Computed values

Calculations on Mo(C6H6)2 adsorbed on a full inhibitor layer of acetylacetone (enol) (bound by Hacac → C5H7O2* + ½ H2; 3.3 per nm²), less one molecule per cell, on bare molybdenum(110) (surface cell area 1.54 nm²) with r2SCAN+rVV10 yield a shortest hydrogen–molybdenum distance, from the molecule to the surface of 2.91 Å, a z(Mo, precursor) − z(top heavy atom, undisturbed layer) of 2.7 Å and a Bader net charge of the adsorbate of 0.15 e.